Computed values

[r²SCAN] HfB2O5 (P21/c), (010) surface: surface energy σ = 1.26 J/m2
[r²SCAN] NaPt8 (P-3m1): theoretical bandgap energy = 0.00 eV
[HSE06] α-lead dioxide (Pbcn): ΔHf = -0.74 eV/atom; vs experiment: formation enthalpy = -265.77 kJ/mol (α, orthorhombic, 298 K)
[r²SCAN] NaCuAl2Si (I4/mmm): ΔHf = -0.10 eV/atom